Simulation summary

At the r2SCAN meta-GGA level, CrAl intermetallic (Pm-3m) shows a mass density of 4.51 g cm⁻³, a cohesive energy of 3.77 eV per atom and an electronic DOS g(E$_{F}$) of 0.342 per eV per atom.

According to r2SCAN+rVV10, rhombohedral Y2ZrGeSe6 (R-3m, No. 166) has a mass density of 5.14 g cm⁻³, an energy relative to competing phases of 105 meV atom⁻¹ and a cohesive energy of 5.00 eV per atom.

According to r2SCAN+rVV10, In$_{2}$GeSe$_{5}$ (Pc) has a mass density of 5.06 g cm⁻³, an energy relative to competing phases of 14 meV atom⁻¹ and a cohesive energy of 3.38 eV per atom.

At the r2SCAN meta-GGA level, Mn$_{3}$FeAl$_{11}$ intermetallic (P1) shows a mass density of 4.10 g cm⁻³, an energy relative to competing phases of 16 meV atom⁻¹, a cohesive energy of 3.81 eV per atom and an electronic DOS g(E$_{F}$) of 0.20 per eV per atom.

According to r2SCAN+rVV10, Au2O3Se3S (P1) has a mass density of 6.72 g cm⁻³ and an energy relative to competing phases of -15 meV atom⁻¹.

At the r2SCAN meta-GGA level, Cr$_{3}$CoNiGeC (F-43m) shows a mass density of 7.51 g cm⁻³, an energy relative to competing phases of 35 meV atom⁻¹, a cohesive energy of 4.54 eV per atom and an electronic DOS g(E$_{F}$) of 0.45 per eV per atom.

According to r2SCAN+rVV10, Ta$_{2}$SiO$_{7}$ (C2) has a mass density of 6.89 g cm⁻³ and an energy relative to competing phases of 13 meV atom⁻¹.

At the r2SCAN+U level, CsFeO2 (P21/c) shows a mass density of 4.59 g cm⁻³ and an energy relative to competing phases of 73 meV atom⁻¹.

At the r2SCAN+rVV10 level, barium calcium telluride (BaCa$_{4}$Te$_{5}$) (I4/mmm) shows a mass density of 4.50 g cm⁻³, an energy relative to competing phases of 52 meV atom⁻¹ and a cohesive energy of 4.27 eV per atom.

According to r2SCAN meta-GGA, triclinic BaHfSnTe5 (P-1, No. 2) has a mass density of 6.08 g cm⁻³, an energy relative to competing phases of 61 meV atom⁻¹ and a cohesive energy of 3.81 eV per atom.

At the r2SCAN+rVV10 level, Pt$_{2}$O$_{2}$(SeO$_{3}$) (P2$_{1}$/m) shows a mass density of 8.87 g cm⁻³, an energy relative to competing phases of 74 meV atom⁻¹ and a cohesive energy of 4.26 eV per atom.

At the r2SCAN meta-GGA level, Sc4Ni2In3Si (I4/mmm) shows a mass density of 5.54 g cm⁻³, an energy relative to competing phases of 304 meV atom⁻¹, a cohesive energy of 4.09 eV per atom and an electronic DOS g(E$_{F}$) of 0.62 per eV per atom.

At the r2SCAN meta-GGA level, alpha-NaFeO2-type SrHfN2 (R-3m) shows a mass density of 8.58 g cm⁻³ and an energy relative to competing phases of 16 meV atom⁻¹.

According to r2SCAN+rVV10, TiTeF$_{8}$ (P2$_{1}$2$_{1}$2$_{1}$) has a mass density of 3.89 g cm⁻³, an energy relative to competing phases of 9 meV atom⁻¹ and a cohesive energy of 4.41 eV per atom.

At the GGA-PBEsol level, nickel palladium hydride (Ni$_{3}$PdH) (Pm-3m) shows a mass density of 9.85 g cm⁻³ and an electronic DOS g(E$_{F}$) of 1.61 per eV per atom.

At the r2SCAN meta-GGA level, Fe$_{2}$P$_{3}$O$_{10}$Cl (C2) shows a mass density of 2.69 g cm⁻³, an energy relative to competing phases of 25 meV atom⁻¹ and a cohesive energy of 5.12 eV per atom.

At the r2SCAN meta-GGA level, Ca5GeP2 (Cmcm) shows a mass density of 2.68 g cm⁻³, an energy relative to competing phases of 22 meV atom⁻¹, a cohesive energy of 3.72 eV per atom and an electronic DOS g(E$_{F}$) of 0.03 per eV per atom.

According to r2SCAN meta-GGA, ZnRu2O5 (Pmn21) has a mass density of 6.69 g cm⁻³, an energy relative to competing phases of 32 meV atom⁻¹, a cohesive energy of 4.81 eV per atom and an electronic DOS g(E$_{F}$) of 0.28 per eV per atom.

According to r2SCAN+rVV10, Sc(AsF$_{6}$)F$_{2}$ (C2/c) has a mass density of 2.98 g cm⁻³, an energy relative to competing phases of -1 meV atom⁻¹ and a cohesive energy of 4.50 eV per atom.

At the r2SCAN meta-GGA level, nickel scandium fluoride (Ni$_{3}$ScF$_{15}$) (P-1) (treated as non-magnetic) shows a mass density of 3.48 g cm⁻³, a cohesive energy of 3.66 eV per atom and an electronic DOS g(E$_{F}$) of 0.747 per eV per atom.

According to r2SCAN+rVV10, BiMg$_{2}$Se$_{3}$F (R-3) has a mass density of 5.62 g cm⁻³, an energy relative to competing phases of 44 meV atom⁻¹ and a cohesive energy of 3.74 eV per atom.

At the r2SCAN meta-GGA level, Sc$_{4}$Mo$_{2}$C$_{3}$O$_{3}$ (P-3m1) shows a mass density of 5.76 g cm⁻³, a cohesive energy of 6.66 eV per atom and an electronic DOS g(E$_{F}$) of 0.304 per eV per atom.

According to r2SCAN+rVV10, ZrSeF$_{2}$ (P2/m) has a mass density of 5.02 g cm⁻³, an energy relative to competing phases of 77 meV atom⁻¹ and a cohesive energy of 5.68 eV per atom.

According to r2SCAN+rVV10, Au4PCl (R-3m) has a mass density of 9.72 g cm⁻³, an energy relative to competing phases of 281 meV atom⁻¹ and a cohesive energy of 3.29 eV per atom.